Simulation summary

diamond cubic Si, Al(i), charge +2, spin 1/2, about Td symmetry, nucleus: Si with 4 Si at 2.36 to 2.43 Å and 1 Al at 2.77 Å, 2.77 Å from the atom with the most spin, mean of 6 alike | DFT-HSE06 (remark: the isotropic part lacks core polarization) | isotropic ²⁹Si hyperfine coupling a: -24.1 MHz | axial ²⁹Si hyperfine coupling b (A∥ = a + 2b): -1.04 MHz